Calculated properties

* intermetallic Ca4Ag3Al (Pmm2): r2SCAN meta-GGA reflectance (450 nm) 63 %, reflectance (550 nm) 70 %, reflectance (633 nm) 68 %, reflectance (650 nm) 69 %
* LaNiSn2 (Cmcm): r2SCAN meta-GGA reflectance (450 nm) 45 %, reflectance (550 nm) 46 %, reflectance (633 nm) 49 %, reflectance (650 nm) 49 %
* intermetallic SrAgZn11 (C2/m): r2SCAN meta-GGA reflectance (450 nm) 74 %, reflectance (550 nm) 74 %, reflectance (633 nm) 73 %, reflectance (650 nm) 73 %
* copper scandium selenide Cu2ScSe3 (C2/m): r2SCAN meta-GGA reflectance (450 nm) 33 %, reflectance (550 nm) 27 %, reflectance (633 nm) 25 %, reflectance (650 nm) 25 %
* scandium nickel arsenide ScNi4As2 (P4_2/mnm): r2SCAN meta-GGA reflectance (450 nm) 45 %, reflectance (550 nm) 45 %, reflectance (633 nm) 49 %, reflectance (650 nm) 51 %
* LaZrPd2 (P4/mmm): r2SCAN meta-GGA reflectance (450 nm) 43 %, reflectance (550 nm) 49 %, reflectance (633 nm) 50 %, reflectance (650 nm) 50 %
* intermetallic BaAuIn2 (Cmcm): r2SCAN meta-GGA reflectance (450 nm) 53 %, reflectance (550 nm) 55 %, reflectance (633 nm) 54 %, reflectance (650 nm) 54 %
* intermetallic Sr2NiZn6 (P-3m1): r2SCAN meta-GGA reflectance (450 nm) 67 %, reflectance (550 nm) 67 %, reflectance (633 nm) 71 %, reflectance (650 nm) 71 %